Simulation summary

* Sn, (100)-oriented slab, ~9 Å thick, outermost Sn replaced by Si: DFT-PBEsol average DOS within approximately ±0.2 eV of the Fermi level 0.623 states/eV per atom